Task: estimate the DFT-r2SCAN result for cation-codoped polar orthorhombic ZrO2 containing Sr (3.12% of cation sites) and Mo (3.12% of cation sites) (no applied stress, one SQS realization with cell contents Zr30SrMoO64) (remark: not checked against measurements).
Answer: bulk modulus K (VRH) 156 GPa and modulus of rigidity (Hill average) 93 GPa

Task: estimate the r2SCAN with semicore states result for a Ga atom (bonded to 4 O at 1.84 to 1.88 Å) in InGaZnO4 (amorphous, low density, 4.75 g/cm³) (quenched, defect-free, sample ID 8) (remark: such values missed their lab check; a learned potential made the glass).
Answer: C_Q(⁷¹Ga) -9.6 MHz

Task: estimate the r2SCAN ΔSCF on r2SCAN+rVV10 geometries result for an N atom (in C2H6N; bonded to 2 C, and to 2 Mo of the surface) of reacted Mo(NtBu)2(NMe2)2 (split into C10H24MoN3 (on Mo) and C2H6N (on Mo)) on pristine Mo(110) (coverage 0.65 × 10¹⁴ cm⁻²) (remark: its lab check passed, but had no case like this; other products may be lower).
Answer: N 1s core-electron binding energy (CEBE) from EF on a scale anchored to one measured line 398.46 eV

Q: What does r2SCAN ΔSCF on r2SCAN+rVV10 geometries give for a Hf atom (bonded to 4 Cl, and to F and O of the surface) of intact adsorbed HfCl4 on am-Al2O3 with a surface F concentration of 7.2 at./nm² (coverage 0.90 × 10¹⁴ cm⁻²) (remark: its lab check passed, but had no case like this; one small patch, and a learned potential made the glass; the surface is metastable, as it has a lower form; its calibration, in a metal, may not carry over; at best metastable, as a reacted form is lower; less sure for a transition metal in a compound)?
A: The Hf 4f7/2 XPS peak position on a binding-energy scale zeroed at the adsorbate-free surface's vacuum level and calibrated with one measured line is 23.32 eV.

Q: What does r2SCAN+rVV10 give for the reaction Ru(EtCp)2 → C14H17Ru* + H* (by C-H scission; Ru(EtCp)2 = bis(ethylcyclopentadienyl)ruthenium) at a full inhibitor layer of trimethylamine (bound by NMe3 → C3H8N* + ½ H2; 3.2 per nm²) on bare Ru(0001) surface (slab cell with a surface area of 1.57 nm²) (remark: an unconfirmed saddle)?
A: The reacting C–H bond distance at the saddle point is 1.58 Å, the reacting H–Ru bond distance at the saddle point is 1.64 Å and the reacting C–Ru bond distance at the saddle point is 2.27 Å.

Q: What does HSE06 on r2SCAN geometries give for an O atom (neighbours In at 2.01 Å (which has 5 O), In at 2.12 Å (6 O), In at 2.20 Å (5 O); 2.64 Å from the defect) at an O vacancy holding one H (charge -1; as H on metal; the missing O was bonded to 2 In and 1 Ga; nearest metals In at 1.9 Å, In at 2.1 Å, Ga at 2.9 Å, In at 3.1 Å and Ga at 3.2 Å) in a-InGaZnO (In:Ga:Zn = 4:2:3) (remark: such values missed their lab check; a learned potential made the glass; it may ionize in a larger cell; metals trap two of the electrons, and in HSE06 such forms are almost never as stable as charge +1; includes a lasting rearrangement of the glass)?
A: The NQCC C_Q for ¹⁷O is 5.69 MHz and the EFG asymmetry parameter η is 0.55.

Q: What does transition-state theory on optB88-vdW//r2SCAN+rVV10 give for the reaction O-H* + Ru(chd)(CO)3 → O-Ru(CO)3(chd·H)* (Ru(chd)(CO)3 = tricarbonyl(1,3-cyclohexadiene)ruthenium) at a full inhibitor layer of acetic acid (bound by AcOH + OH* → C2H3O2* + H2O; 3.4 per nm²) on amorphous SiO2 with 4.1 OH per nm² (1.45 nm² cell, gas at 10 Pa) (remark: not checked against measurements; one patch of a glass that a learned potential made; the slab has a lower form; with estimated vibrations)?
A: The log10[k(250 °C)/s⁻¹] for the adsorbed precursor state reacting is -16.3.

Task: estimate the HISS result for V_O defect in amorphous Ga2O3 (simulation cell of 180 atoms, sample ID 7, Fermi level at the conduction band bottom, energies vs. ½O2) (remark: a learned potential made the glass; not checked against measurements; corrected for the glass's own relaxation).
Answer: combined formation (lowest) and long-range migration energy, E_f + Eb, in the +2 charge state 6.06 eV

Q: What does r2SCAN on HSE06 geometries give for the complex formed by F on the C site and a vacant C site in 4H-SiC (4H polytype, charge 0, spin 1/2, on the quasi-cubic site of C and the quasi-cubic site of C, about C1 symmetry, nucleus: C with 4 Si at 1.86 to 1.89 Å, 1.86 Å from the atom with the most spin) (remark: in a test radical the isotropic part was over 25% off the all-electron value)?
A: The A_iso(¹³C) is 7.05 MHz and the axial component b of the carbon-13 hyperfine tensor (A∥ = a + 2b) is 3.21 MHz.

Q: What does HSE06-D3(BJ)//r2SCAN+rVV10 give for the reaction Sc (adatom) + Ga (top layer) → Sc (top layer) + Ga (adatom) (incorporation of an adatom) on adsorbate-free GaN(11-20) (lateral cell area of 1.14 nm²) (remark: not checked against measurements; includes a rearrangement of the surface)?
A: The incorporation energy (negative if favorable) is -2.14 eV.

Task: estimate the ωB97M-V/SMD//B3LYP-D4 result for the aqueous Si(OH)3-OSi(OSiH3)3 + HF reaction (Si–O cleavage, SiO2 cluster model) (explicit solvation by 3 further H2O, 1 mol dm⁻³ etchant, by an associative mechanism) (remark: this method missed its lab check; the change with temperature is unreliable).
Answer: largest free energy barrier at 80 °C measured from the reactants or any preceding minimum 70.6 kJ/mol and log10 of the Eyring rate constant per bond (s⁻¹) at 80 °C and 1 M etchant 2.4

Q: What does transition-state theory on r2SCAN+rVV10 give for the reaction SiH2Cl2(g) → SiH2Cl* + Cl* (dissociative adsorption) at two bonded surface atoms (bare Si and bare Si) on otherwise H-covered Si(110) (1.25 nm² cell) (remark: this method missed its lab check on barriers)?
A: The log10 of the gas-surface reaction rate in s⁻¹ per free site at a reactant gas pressure of 1 Torr and 400 °C is 2.8, the log10 of the gas-surface reaction rate in s⁻¹ per free site at a reactant gas pressure of 1 Torr and 600 °C is 2.5, the log10 of the gas-surface reaction rate in s⁻¹ per free site at a reactant gas pressure of 1 Torr and 800 °C is 2.3, the log10 of the gas-surface reaction rate in s⁻¹ per free site at a reactant gas pressure of 1 Torr and 1000 °C is 2.2, the log10 of the rate constant in s⁻¹ from the adsorbed state at 400 °C is 11.3 and the log10 of the rate constant in s⁻¹ from the adsorbed state at 600 °C is 11.4.